DFT results

## decomposition of surface-bound RuF5 to surface-bound RuF4 and fluorine adatom on Ru(0001)
harmonic transition-state theory on RPBE//rev-vdW-DF2 results
log₁₀ of the forward rate constant k$_f$ (s⁻¹) at 200 °C: 10.6
log₁₀ of the forward rate constant k$_f$ (s⁻¹) at 300 °C: 11.0
log₁₀ of the forward rate constant k$_f$ (s⁻¹) at 400 °C: 11.4
log10 of the reverse rate constant in s⁻¹ at 300 °C, per site at unit coverages: 8.0
reactive sticking coefficient at 300 °C (log10): 0.0